Calculated properties

TM predicts that LaTiNi$_2$Ge$_2$ (space group P$\bar{3}$m1, No. 164) (+1% isotropic strain within the (0001) plane) has a density of electronic states g(E) within roughly 0.2 eV on either side of the Fermi level of 0.669 states/eV per atom.